Computed values

## rhombohedral ordered Mg₀.₂Zn₀.₈S₀.₆Te₀.₄ (#160)
HSE06 results
calculated band-gap energy: 1.27 eV

## hexagonal YAgSi (#187)
HSE06 results
calculated band-gap energy: 0.00 eV

## trigonal TiMoSi₂C₄ (#156), at p = 4 GPa
PET-OMAD-S (machine-learned potential) results
frequency of the lowest Γ-point optical mode (negative values denote imaginary frequencies): 89.37 cm^-1

## orthorhombic HfAgNiCu (#47)
PBEsol results
calculated band-gap energy: 0.00 eV

## tetragonal Cu₂HgSiSe₄ (#121)
OFR2 results
cell volume per atom: 22.2 Å^3/atom

## orthorhombic Ni₅Al (#65)
HSE12s results
remark: doubtful: the cell isn't fully relaxed
calculated band-gap energy: 0.00 eV

## rhombohedral Ba₂BN₂I (#166)
PET-OMAD-S (machine-learned potential) results
frequency of the lowest Γ-point optical mode (negative values denote imaginary frequencies): 27.76 cm^-1

## tetragonal potassium zinc chloride (#139)
BEEF-vdW results
heat of formation: -1.72 eV per atom

## BaAl2S2Se2 (Cccm)
r²SCAN results
remark: doubtful
effective mass of electrons: 0.67 m₀

## Cd2Hg2SeS2Te (Pm), -2% uniaxial strain along [010]
r²SCAN results
remark: doubtful: differences from other cells or methods may come from unequal k-meshes, smearings or other settings
frequency of the lowest Γ-point optical mode (negative values denote imaginary frequencies): 12.57 cm^-1

## orthorhombic Ta₃Co₅ (#65)
PBEsol results
compression modulus: 253 GPa

## tetragonal ordered Sn₀.₅Ge₀.₅O₂ (#119), under biaxial strain of +2% in the (001) plane, other dimensions fixed
LDA results
calculated band-gap energy: 0.79 eV

## tetragonal WNi₃Zn₂ (#123)
PET-OMat-S (machine-learned potential) results
frequency of the lowest Γ-point optical mode (negative values denote imaginary frequencies): 90.94 cm^-1

## ilmenite CoVO₃ (#148)
PBEsol results
remark: doubtful; without LO-TO splitting
top zone-centre optical mode: 621 cm^-1

## rhombohedral InGeS (#166)
r2SCAN+rVV10 results
frequency of the lowest Γ-point optical mode (negative values denote imaginary frequencies): 43.42 cm^-1

## trigonal Ca₂PI (#164)
TASK results
effective mass of electrons: 0.65 m₀